First-principles data

formula  symmetry  system  method  result
orthorhombic BaFeKO3  Cmce  (001) slab, terminated by O over Ba  r2SCAN+U  outward shift δz of outer O atoms with respect to mid-slab -0.13 Å
Rh2VSn  I4/mmm  (112) surface, ending in Rh2VSn over Rh2VSn  r2SCAN  outward shift δz of outer Rh atoms with respect to mid-slab -0.17 Å; outward shift δz of outer Sn atoms with respect to mid-slab 0.23 Å; outward shift δz of outer V atoms with respect to mid-slab -0.10 Å
Ca2NI  P63/mmc  (0001) surface, ending in half a plane of I over Ca  r2SCAN  outward shift δz of outer I atoms with respect to mid-slab -0.12 Å
orthorhombic O3Te  Pnna  (100) slab, terminated by 2 O over O  r2SCAN  outward shift δz of outer O atoms with respect to mid-slab -0.02 Å
rhombohedral Ca3IrO6  R-3  (01-12) slab, terminated by CaO2 over Ca  r2SCAN  outward shift δz of outer O atoms with respect to mid-slab -0.01 Å; outward shift δz of outer Ca atoms with respect to mid-slab -0.42 Å
tetragonal AgBaMg2Pt  I4mm  (110) slab, terminated by a half layer of Mg over BaPtAg  r2SCAN  outward shift δz of outer Mg atoms with respect to mid-slab -0.11 Å
monoclinic CuLaMgSe3  P21/m  (100) slab, terminated by Se over Mg  r2SCAN  outward shift δz of outer Se atoms with respect to mid-slab -0.01 Å
Cs2KMoF6  Fm-3m  (111) surface, ending in half a plane of K over Cs  r2SCAN+U  outward shift δz of outer K atoms with respect to mid-slab -0.09 Å
orthorhombic InNb4Ti  Cmmm  (110) slab, terminated by a half layer of In over Nb  r2SCAN  outward shift δz of outer In atoms with respect to mid-slab -0.01 Å
orthorhombic In2Ir  Fddd  (010) slab, terminated by In over Ir2In2  r2SCAN  outward shift δz of outer In atoms with respect to mid-slab 0.07 Å
tetragonal CuInS4Si  I-4  (100) slab, terminated by a half layer of S over S  r2SCAN  outward shift δz of outer S atoms with respect to mid-slab 0.01 Å
tetragonal CaMnSn  P4/nmm  (100) slab, terminated by a half layer of CaMnSn over CaMnSn  r2SCAN  outward shift δz of outer Ca atoms with respect to mid-slab -0.06 Å; outward shift δz of outer Mn atoms with respect to mid-slab -0.40 Å; outward shift δz of outer Sn atoms with respect to mid-slab 0.20 Å
LaRu2RhB2  Cmmm  (001) surface, ending in half a plane of LaB2 over Ru2Rh  r2SCAN  outward shift δz of outer B atoms with respect to mid-slab -0.35 Å; outward shift δz of outer La atoms with respect to mid-slab 0.15 Å
triclinic Rh2Sr13  P-1  (10-3) slab, terminated by Sr over Sr11Rh2  r2SCAN  outward shift δz of outer Sr atoms with respect to mid-slab 0.02 Å
tetragonal InNi5P  P4/mmm  (100) slab, terminated by a half layer of Ni2In over Ni3P  r2SCAN  outward shift δz of outer Ni atoms with respect to mid-slab -0.24 Å; outward shift δz of outer In atoms with respect to mid-slab 0.15 Å
monoclinic Ag2O6PV  C2/m  (100) slab, terminated by O over O  r2SCAN  outward shift δz of outer O atoms with respect to mid-slab -0.21 Å